First-principles data

formula & system & method & remark & common logarithm of the rate constant of the back reaction in s⁻¹ per site, at 300 °C and unit coverages \\
\hline
bond-breaking step N$_2$H$_4$* → NH$_2$NH* + hydrogen adatom on molybdenum (110) with a preadsorbed NH density of 7.1 nm⁻² & A = 1.12 nm² & harmonic transition-state theory on rev-vdW-DF2 & this method missed its lab check on clean surfaces' barriers; the layer rearranges into a lower form than its reference; the layer has a lower arrangement that the search missed; the layer rearranges into a higher form than its reference, and a lower one may exist; the search may have missed a lower arrangement of the layer & -1.9 \\